Task: estimate the r2SCAN result for YSi2NbO8 (space group I-4m2).
Answer: hole mass (harmonic mean over directions) 2.491 m_e

Task: estimate the PBE+D3(BJ) result for antimonselite (antimony triselenide).
Answer: hole mass (harmonic mean over directions) 0.418 m_e

Q: What does PBE+D4 give for ordered Mg0.2Zn0.8S (space group R3m)?
A: The hole mass (harmonic mean over directions) is 0.459 m_e.

Q: What does LDA give for InGaAl2O6 (space group Cm)?
A: The hole mass (harmonic mean over directions) is 1.028 m_e.

Q: What does PBEsol give for LuInTa2O8 (space group P2) (+1.5% (001) biaxial strain) (remark: doubtful)?
A: The hole mass (harmonic mean over directions) is 1.625 m_e.

Q: What does GLLB-SC give for In4GaP4As (space group Cm) (+2% biaxial strain in the (001) plane)?
A: The hole mass (harmonic mean over directions) is 0.159 m_e.

Q: What does LDA give for GaB5N3P3 (space group Amm2)?
A: The hole mass (harmonic mean over directions) is 0.141 m_e.

Task: estimate the LDA result for ordered Cd0.8Hg0.2S (space group Imm2) (+2% (001) biaxial strain).
Answer: hole mass (harmonic mean over directions) 0.149 m_e, energy relative to the unstrained cell 2.898 meV/atom and mean in-plane stress, positive in tension 0.940 GPa

Q: What does PBEsol give for K2La2Si3O10 (space group I4/mmm)?
A: The hole mass (harmonic mean over directions) is 1.346 m_e, the shear modulus (Hill average) is 70.61 GPa, the Young's modulus (Hill average) is 177.6 GPa, the elastic constant C11 is 255.2 GPa and the elastic constant C12 is 122.0 GPa.

Task: estimate the vdW-DF-cx result for a sheet of MoSSe (biaxial in-plane strain ε = +1%).
Answer: hole mass (harmonic mean over directions) 2.952 m_e, energy relative to the unstrained cell 2.919 meV/atom and mean in-plane stress, positive in tension 1.518 N/m

Task: estimate the WC result for Ba2ZrTiO6 (space group Pmm2) (+1.5% [001] uniaxial strain) (remark: doubtful).
Answer: hole mass (harmonic mean over directions) 1.281 m_e

Task: estimate the r2SCAN result for Sc2GeSiO7 (space group Cm) (remark: doubtful).
Answer: hole mass (harmonic mean over directions) 2.920 m_e

Q: What does r2SCAN give for ZrP2S6 (space group Fdd2)?
A: The hole mass (harmonic mean over directions) is 1.594 m_e.

Task: estimate the PBEsol result for Ga5AlP2As4 (space group R3).
Answer: hole mass (harmonic mean over directions) 0.179 m_e

Q: What does PBEsol give for Cs2SnPbI6 (space group P4/m)?
A: The hole mass (harmonic mean over directions) is 0.115 m_e.

Task: estimate the PBEsol result for SnZn3O4 (space group Cm) (remark: doubtful).
Answer: hole mass (harmonic mean over directions) 1.493 m_e

Task: estimate the r2SCAN+D3(BJ) result for ordered AlTe0.5Se0.5 (space group R3m).
Answer: hole mass (harmonic mean over directions) 0.432 m_e

Task: estimate the LDA result for tin tetrafluoride (space group I4/mmm) (-1.6% (001) biaxial strain).
Answer: hole mass (harmonic mean over directions) 2.678 m_e, energy relative to the unstrained cell 8.077 meV/atom and mean in-plane stress, positive in tension -5.799 GPa

Q: What does PBEsol give for ScIn2AlO6 (space group R3) (remark: doubtful)?
A: The hole mass (harmonic mean over directions) is 2.193 m_e.

Q: What does vdW-DF2 give for BaSrSb4O12 (space group P2/m) (+0.75% [100] uniaxial strain) (remark: doubtful)?
A: The hole mass (harmonic mean over directions) is 3.247 m_e.

Q: What does PBE give for Sc3InAlN5 (space group I4mm) (+1% (110) biaxial strain)?
A: The hole mass (harmonic mean over directions) is 0.342 m_e.

Q: What does PBE+D3(BJ) give for ordered Mg0.5Zn0.5O (space group Cm) (under biaxial strain of +3% in the (001) plane, other dimensions fixed)?
A: The hole mass (harmonic mean over directions) is 0.793 m_e.

Task: estimate the PBE result for Al2NP (space group Pmc21).
Answer: hole mass (harmonic mean over directions) 0.458 m_e, shear modulus (Hill average) 65.99 GPa, Young's modulus (Hill average) 167.7 GPa, Poisson's ratio (Hill average) 0.271 and Vickers hardness (empirical estimate) 9.965 GPa

Q: What does LDA give for ordered Ge0.5Si0.5O2 (space group P21/c)?
A: The hole mass (harmonic mean over directions) is 1.254 m_e.

Task: estimate the vdW-DF-C09 result for La2ScInO6 (space group P21/c).
Answer: hole mass (harmonic mean over directions) 1.191 m_e

Task: estimate the r2SCAN result for tetragonal zirconium dioxide (+3% [001]/[100] shear strain) (remark: doubtful).
Answer: hole mass (harmonic mean over directions) 1.540 m_e

Q: What does r2SCAN give for Y3NbO7 (space group Cmmm)?
A: The hole mass (harmonic mean over directions) is 1.534 m_e.

Q: What does r2SCAN give for aluminium niobate (space group Pbcn) (-1.2% (001) biaxial strain) (remark: doubtful)?
A: The hole mass (harmonic mean over directions) is 1.491 m_e.

Q: What does PBE give for Ge5SiN8 (space group Pm) (at 20 GPa) (remark: doubtful)?
A: The hole mass (harmonic mean over directions) is 2.126 m_e.

Task: estimate the r2SCAN+D3(BJ)-ATM result for spinel Y2CdS4 (space group Fd-3m).
Answer: hole mass (harmonic mean over directions) 0.564 m_e

Task: estimate the LDA result for ZnN4H8Br2 (space group C2/m) (+2% (001) biaxial strain) (remark: doubtful).
Answer: hole mass (harmonic mean over directions) 1.367 m_e

Task: estimate the PBE result for corundum-type indium(III) oxide (space group R-3c) (+3% [0001] uniaxial strain) (remark: doubtful).
Answer: hole mass (harmonic mean over directions) 1.540 m_e